formula & space group & case & method & result \\
\hline
orthorhombic ZrSi2 & Cmcm, #63 & iron hopping between interstitial positions, lattice parameters ordered b > a > c & RPBE on r²SCAN geometries & m_Fe at the TS 0.45 μB \\
cubic Pt & Fm-3m, #225 & iron as a solute on the (111) face, vicinal (332) face without reconstruction, 12.8 Å terraces separated by close-packed B ledges (triangular microfacets), one ledge-attached Fe adatom per 8.3 Å of ledge & RPBE on rescaled PBEsol geometries & magnetic moment on the Fe atom 3.4 μB \\